Q: What does rVV10 give for Ru2RhAl3 (P-3m1)?
A: The alloy formation enthalpy from the Pm-3m parent compounds RuAl and RhAl is -28.12 meV per atom.